Within rev-vdW-DF2, the reaction TiCpCl3(g) + 4 Al(CH3)3(g) + 13/2 H2(g) → Al3Ti(s) + AlCl3(g) + CpH(g) + 12 CH4(g) (remark: this method missed its lab check, putting depositions too far uphill) is found to have a ΔE_rxn (electronic) of -7.79 eV, a reaction free energy at 200 °C with each gas at 1 bar of -7.15 eV, a reaction free energy at 300 °C with each gas at 1 bar of -7.23 eV and a reaction free energy at 400 °C with each gas at 1 bar of -7.26 eV.